Calculated properties

| Formula | Symmetry | System | Theory | Remark | Electron band mass [m0] |
|---|---|---|---|---|---|
| C10H8I2N2Pt | C2/c, no. 15 | at 6 GPa | HSE03 | doubtful | 2.37 |
| Na2Se4SnZn | I-42m, no. 121 | at 2 GPa | revTPSS | - | 0.42 |